First-principles data

- monoclinic Pd$_{2}$Au$_{3}$Cu$_{2}$Si$_{3}$ (P2/m), +1.6% uniaxial strain along [010]: PBE calculated band gap 0.00 eV
- Zr3Mo2CrN6 (P3m1): HSE06 (remark: not the ground state) calculated band gap 0.00 eV
- tetragonal KMnP (P4/nmm), +3% biaxial strain in the (001) plane: LDA (remark: not the ground state) calculated band gap 0.00 eV
- Hf3TiTe8 (P2/m), +1.5% biaxial strain in the (001) plane: PBE+D3(BJ) calculated band gap 0.00 eV
- hexagonal GST-124, on the lattice of SnSb2Te4: LDA calculated band gap 0.26 eV
- rhombohedral AlAg (R$\bar{3}$m): SCAN calculated band gap 0.00 eV
- monoclinic P$_{4}$S$_{5}$ (tetraphosphorus pentasulfide) (P2$_{1}$/m), +1.5% uniaxial strain along [001]: PBE0 calculated band gap 4.07 eV
- Ni9Sn2Sb (I4/mmm), -1.5% uniaxial strain along [100]: LDA calculated band gap 0.00 eV
- tetragonal ZrSi$_{3}$ (I4/mmm): PBEsol calculated band gap 0.00 eV
- ordered GeTe$_{0.75}$S$_{0.25}$, nanosheet: PBE0@PBE calculated band gap 1.94 eV
- cubic Mn$_{3}$AlC (Pm$\bar{3}$m), no spin: LDA calculated band gap 0.00 eV
- monoclinic ordered Sc$_{0.25}$Ga$_{0.25}$Al$_{0.5}$N (Cm): MS2 calculated band gap 3.08 eV
- InAlN2 (P3m1), P3m1 order with 38% unlike pairs: HSE06 calculated band gap 1.56 eV [measured: Al0.5In0.5N (alloy, wurtzite, P63mc): optical gap 2.56 eV (film, sputtered on sapphire, degenerate n-type 10^20-10^21 cm-3, Burstein-Moss shifted)]
- monoclinic ordered LuTa$_{0.5}$Nb$_{0.5}$O$_{4}$ (C2): PBE calculated band gap 3.63 eV
- rhombohedral dibismuth triselenide (R$\bar{3}$m): PBE calculated band gap 0.16 eV [measured: band gap 0.28 eV (tetradymite type)]
- orthorhombic Ti$_{4}$V$_{3}$MoN$_{4}$ (Pmm2), +3% biaxial strain in the (010) plane, other dimensions held: PBEsol calculated band gap 0.00 eV